Calculated properties

## a-SiO2 with a surface OH coverage of 4.1 per nm², methoxo(methyl)bis(methylcyclopentadienyl)hafnium adsorbed on a full inhibitor layer of bis(dimethylamino)dimethylsilane (bound by SiMe2(NMe2)2 + H* → SiC4H12N* + C2H7N; 2.1 per nm²), lateral cell area 1.45 nm², under 10 Pa of gas
transition-state theory on r2SCAN+rVV10 results
remark: not checked against measurements; one patch of a glass that a learned potential made; the slab has a lower form; with estimated vibrations
log10 of the equilibrium fractional coverage by the intact molecule, ignoring reactions (250 °C): -7.0

## monoclinic gallium(III) oxide, substitutional arsenic impurity at the oxygen site, oxygen site having 3 gallium neighbours, mean distance 1.87 Å, excess of spin-up over spin-down worth 0 μB at charge +1 and 1 μB at charge 0, charge 0 relaxed to a metastable form
r²SCAN results
remark: one charge is never the lowest (negative U); the host also self-traps holes; such values missed their lab check
emission width at 0 K (hole capture at charge 0): 0.50 eV

## adsorbed H atom on (CH3)3CN-precovered Mo(110), (CH3)3CN precoverage 1.7 × 10¹⁴ cm⁻², A = 1.75 nm²
r2SCAN+rVV10//rev-vdW-DF2 results
remark: the same calculation in rev-vdW-DF2 missed its lab check on clean surfaces
formation energy (against H2(g)): -0.88 eV

## hydroxylated monoclinic ZrO2(-111) with 4.5×10¹⁴ cm⁻² bridging OH groups, reaction (O)2Zr(C5H5)(NMe2)* + H2O → (O)2Zr(C5H5)(OH)* + HNMe2 (co-reactant's ligand exchange; following O-H* + ZrCp(NMe2)3 → O-Zr(C5H5)(NMe2)2* + HNMe2 and then O-H* + O-Zr(C5H5)(NMe2)2* → (O)2Zr(C5H5)(NMe2)* + HNMe2; the grafted Zr is bonded to three O of the surface), surface supercell of 1.33 nm²
ωB97M-V//r2SCAN+rVV10 results
remark: not checked against measurements
adsorption energy before reaction (negative if bound): -1.12 eV
reaction energy (from the separated reactants to the separated products): -0.30 eV
reaction energy (from the separated reactants to the separated products, at the best site found): -0.59 eV
reaction energy (from the separated reactants to the adsorbed products, before desorption): -1.71 eV
desorption energy of the gaseous product: 1.41 eV

## a-In-Ga-O (cation ratio In:Ga = 1:1), O atom (bonded to 1 In and 2 Ga; 3.58 Å from the defect) at interstitial H (charge +1; as a hydroxyl; nearest metals In at 2.7 Å, In at 2.7 Å, Ga at 2.8 Å, In at 2.8 Å and In at 2.9 Å)
r²SCAN results
remark: not checked against measurements; a learned potential made the glass; includes a lasting rearrangement of the glass; without the cell's charged background, about 0.2 eV higher per unit of positive charge; with the core hole its sign may differ
initial-state O 1s binding-energy shift (relative to its element's mean in the defect-free film): 0.05 eV
initial-state O 1s binding-energy shift (relative to the same atom without the defect): 0.03 eV

## amorphous 3:1:2 indium-gallium-zinc oxide, O atom (neighbours Ga at 1.87 Å (which has 5 O), Zn at 1.97 Å (4 O), In at 2.07 Å (6 O), Zn at 2.32 Å (4 O); 3.83 Å from the defect) at interstitial H (charge -1; as H on metal; nearest metals Zn at 1.7 Å, Zn at 1.7 Å, In at 3.0 Å, In at 3.2 Å and Ga at 3.3 Å)
r²SCAN results
remark: such values missed their lab check; a learned potential made the glass; the structure isn't a minimum in HSE06; usually not the lowest form at this charge; includes a lasting rearrangement of the glass
quadrupole coupling C_Q of ¹⁷O: -2.98 MHz
field-gradient asymmetry η: 0.58

## reaction Rh(acac)3(g) + 5/2 SiH2Cl2(g) → RhSi(s) + 3 CH3CCH(g) + 3/2 SiCl2(g) + 3 CH2CO(g) + 2 HCl(g) + 3 H2O(g), acac: acetylacetonate
ωB97M-V with measured sublimation enthalpies and rev-vdW-DF2's formation energy of the solid results
remark: this method missed its lab check
reaction enthalpy at 298 K: 9.79 eV

## amorphous InGaZnO4, O atom (bonded to 2 In, 1 Ga and 1 Zn; 2.96 Å from the defect) at an O vacancy holding one H (charge -1; as H on metal; the missing O was bonded to 1 In, 1 Ga and 1 Zn; nearest metals Ga at 1.8 Å, Zn at 2.1 Å, In at 2.6 Å, Zn at 2.7 Å and Zn at 3.3 Å)
r²SCAN results
remark: not checked against measurements; a learned potential made the glass; it may ionize in a larger cell; metals trap two of the electrons, and in HSE06 such forms are almost never as stable as charge +1; includes a lasting rearrangement of the glass; without the cell's charged background, about 0.2 eV higher per unit of positive charge; with the core hole its sign may differ
initial-state O 1s binding-energy shift (relative to its element's mean in the defect-free film): 0.01 eV
initial-state O 1s binding-energy shift (relative to the same atom without the defect): -0.24 eV